Simulation summary

At the HSE06 on r²SCAN geometries level, disilicon dinitride oxide in Cmc21 (Si2N2O-type (a > b > c), shear in the [110] direction on the (001) plane, remaining stresses relaxed to zero) (remark: the same calculation in r2SCAN missed its lab check) shows a τ_ideal (est. at r2SCAN γ_peak) of 18.8 GPa.